Calculated properties

tetragonal perovskite BaTiO3, substitutional vanadium on the Ba site by r2SCAN with HSE06 band edges (remark: the perfect host is probably unstable at 0 K; this method missed its lab check on levels) => zero-phonon line energy E_ZPL for capture of a hole by the defect with charge +1 1.80 eV, relaxation energy for hole capture in charge state +1 0.92 eV, average phonon energy for hole capture in charge state +1 64 meV, lower limit of the Huang-Rhys parameter for hole capture at q = +1 14.3, classical activation energy for non-radiative capture of a hole by the defect with charge +1 0.22 eV, emission linewidth at 300 K for hole capture by the +1 charge state 0.62 eV
a-InGaZnO4 surface at a coverage of 6.9 OH/nm², band of the symmetric Ga-C stretch of CH3 bonded to Ga (one mode per cell) at the reacting site before the step O-GaMe2* + H2O → O-GaMe(OH)* + CH4 (earlier: GaMe3 binds at O-H and loses Me as CH4), cell area 1.2 nm² by DFT (PBEsol) (remark: such values missed their lab check in r2SCAN+rVV10; one small patch, and a learned potential made the glass; noisy force constants) => vibrational frequency in the harmonic approximation 527 cm⁻¹
Mo(110)-(2×1) with 0.5 ML of O in threefold hollow sites, C atom (in C3H8N; bonded to 3 H and N) of reacted Hf(NEtMe)4 (split into C9H24HfN3 (on Mo and O) and C3H8N (on Mo)), surface coverage 0.55 nm⁻² by RPBE ΔSCF on r2SCAN+rVV10 geometries (remark: its lab check passed, but had no case like this; other products may be lower) => BE(C 1s) relative to the Fermi edge with single-line experimental calibration 285.05 eV
CuH on the Al/Cu-terminated η2-CuAl(001) surface, with a the longest and b the shortest cell axis by RPBE//rev-vdW-DF2 (remark: the same calculation in rev-vdW-DF2 missed its lab check) => formation energy relative to Cu(s) and H2(g) -0.18 eV
gaseous S2F2, name: disulfur difluoride by G0W0@ωB97X-D3(BJ)//ωB97X-D3(BJ) => binding energy of the occupied level numbered 7 from the HOMO, degenerate sets counted once 18.4 eV
Al3Sc (No. 221), substitutional Zr on the Al site, chemical potentials bounded by the elemental phases or spontaneous vacancy formation, competing compounds not considered by r2SCAN meta-GGA (remark: not checked against measurements) => heat of solution of bulk zirconium at the Al-rich limit 1.16 eV, heat of solution of bulk zirconium at the Sc-rich limit 0.51 eV
amorphous In-Ga-Zn oxide (In:Ga:Zn = 1:2:1), Ga atom (with a share of the trapped electrons; neighbours O at 1.87, 1.88 and 1.91 Å; nearest metal Ga at 2.70 Å; 1.58 Å from the defect) at an O vacancy (charge 0; the missing O was bonded to 1 In and 2 Ga; nearest metals Ga at 1.5 Å, Ga at 1.6 Å, In at 2.3 Å, Zn at 2.9 Å and Zn at 2.9 Å) by HSE06 on r2SCAN geometries (remark: such values missed their lab check; a learned potential made the glass; the sign means little, as η is near 1) => nuclear quadrupole coupling constant C_Q of ⁷¹Ga -8.2 MHz, EFG asymmetry parameter η 0.89
reaction Ru(chd)(CO)3* → Ru(CO)3* + chd* on Ru(10-15) precovered with 5.9 O per nm², 1.69 nm² cell, chd: 1,3-cyclohexadiene by harmonic transition-state theory on optB88-vdW//rev-vdW-DF2 (remark: the same calculation in rev-vdW-DF2 missed its lab check on clean surfaces' barriers; a ligand is bound by another atom than usual; the layer rearranges into a higher form than its reference, and a lower one may exist; an adsorbed state may be short-lived; the barrier may be far too high, as the path may not begin at the reactant's lowest pose; the search may have missed a lower arrangement of the layer; DFT didn't follow the whole path; may be too fast, as any rise to the separated fragments isn't counted) => log10 of the forward rate constant in s⁻¹ at 200 °C -1.1, log10 of the forward rate constant in s⁻¹ at 300 °C 1.6, log10 of the forward rate constant in s⁻¹ at 400 °C 3.6